Computed values

## ScIn2I7 (P1)
r²SCAN+rVV10 results
magnetic moment: 0.00 μ_B/atom

## PdHfSe2 (P-3m1)
r²SCAN+rVV10 results
magnetic moment: 0.00 μ_B/atom

## ZrNi2Al5 (I4/mmm)
DFT-r2SCAN results
magnetic moment: 0.00 μ_B/atom

## Nb4H5 (P-43m)
DFT-r2SCAN results
magnetic moment: 0.00 μ_B/atom